Ba2SrHf2O7 (I4/mmm) / r²SCAN / conduction-band effective mass: 0.80 mₑ
BaHfAs2O8 (C2/m) / GGA-PBEsol (remark: doubtful) / conduction-band effective mass: 0.50 mₑ
GaVO4 (Cmcm) / GGA-PBEsol (remark: doubtful) / conduction-band effective mass: 2.89 mₑ
Zn4As2IBr (I-4) / vdW-DF-C09 / conduction-band effective mass: 0.10 mₑ
LiScSTe (Cc) / r²SCAN / conduction-band effective mass: 1.19 mₑ
SrAsH (R3m) / rMGGAC / conduction-band effective mass: 0.39 mₑ
Ca2SnGeSe4 (P2/m) / DFT-LDA / conduction-band effective mass: 0.20 mₑ
CsLiPdO2 (C2/m) / HSE / conduction-band effective mass: 0.62 mₑ
Cd4SSe2Te (Pmm2) / DFT-LDA (remark: doubtful: the gap is so narrow that the bands may be inverted) / conduction-band effective mass: 0.03 mₑ
Ag2Sc2SSe3 (C2) / r²SCAN / conduction-band effective mass: 0.99 mₑ
Ba4N2HCl (R-3m) / GGA-PBEsol / conduction-band effective mass: 0.72 mₑ
B2ClBr5 (Pm) / vdW-DF / conduction-band effective mass: 3.44 mₑ
NaGaSe2 (P-3m1) / LDA (VWN) / conduction-band effective mass: 0.37 mₑ
Pb2Zn3S2Se3 (R3m) / WC / conduction-band effective mass: 0.56 mₑ
NiHgF6 (R-3) / r²SCAN / conduction-band effective mass: 3.81 mₑ
Mg2Hg2S3Se (P3m1) / GGA-PBEsol (remark: doubtful: the gap is so narrow that the bands may be inverted) / conduction-band effective mass: 0.07 mₑ